Simulation summary

Ga-site Cd in SnGaRu2Sc4 (R-3m, #166) (on 1 of 4 sublattice sites) was studied in rev-vdW-DF2 (remark: doubtful: it includes the strain energy of another functional's geometry), where its ΔE_sub equals 0.85 eV.
Within PBEsol, N substituting for O (next to 4 Eu) in Eu2Sn2O7 (Fd-3m) (1 in 28) is found to have a ΔE_sub of 4.64 eV.
As-site P (site 1 of 2) in Co2As (P-62m, #189) (on 1 of 9 sublattice sites) was studied in PBEsol, where its ΔE_sub equals -1.50 eV.
Within r2SCAN, In substituting for Ir in VIr3 (Pm-3m) (1 in 24) is found to have a ΔE_sub of 1.40 eV.
Ir-site Cu (next to 4 Ir and 4 Ni) in Ni5Ir5La2 (Pmmm, #47) (on 1 of 10 sublattice sites) was studied in PET-OMat-S (machine-learned potential), where its ΔE_sub equals 0.47 eV.
Within PET-OMAD-S (machine-learned potential), Ca-site Ba in Pd5LaCaP2 (P4/mmm, #123) (on 1 of 4 sublattice sites) is found to have a ΔE_sub of 1.32 eV.
Within r2SCAN+SOC, Ge substituting for Si (9-fold site) in BaRh6Si4 (P-6m2) (1 in 12) (remark: doubtful: it includes the strain energy of another functional's geometry) is found to have a ΔE_sub of 0.99 eV.
Within LDA, Ni-site Sn in NiTi2 (Fd-3m, #227) (on 1 of 8 sublattice sites) (remark: doubtful: it includes the strain energy of another functional's geometry) is found to have a ΔE_sub of 0.37 eV.
Within MACE-MPA-0 (machine-learned potential), Mg substituting for Cu (site 2 of 2) in Ni2Ag2Cu2Al9 (P3m1) (1 in 6) is found to have a ΔE_sub of 1.47 eV.
Te-site S in BiY2Te (R-3m, #166) (on 1 of 7 sublattice sites) was studied in PBEsol, where its ΔE_sub equals -1.07 eV.
Zn-site Hg (site 1 of 2) in Zn2Cd4MgTe7 (Imm2, #44) (on 1 of 4 sublattice sites) was studied in HSE06, where its ΔE_sub equals 0.62 eV.
Within SevenNet-l3i5 (machine-learned potential), O-site Se (site 2 of 2) in ZnNaSO4F (C2/c, #15) (on 1 of 16 sublattice sites) is found to have a ΔE_sub of 3.04 eV.
Within HSE06, Zr-site Ta in Pt3RuZr2Si4 (P-4m2, #115) (on 1 of 8 sublattice sites) is found to have a ΔE_sub of 1.83 eV.
Cu-site Ag in CuZrGeAs (P4/nmm, #129) (on 1 of 8 sublattice sites) was studied in SG4 (remark: doubtful: it includes the strain energy of another functional's geometry), where its ΔE_sub equals 0.65 eV.
Within SevenNet-l3i5+D3(BJ) (machine-learned potential), Ti substituting for Hf in HfSe (I41md) (1 in 18) is found to have a ΔE_sub of -0.02 eV.
B-site Cd (4-fold site) in MgB4 (Pnma, #62) (on 1 of 32 sublattice sites) was studied in PBEsol, where its ΔE_sub equals 5.27 eV.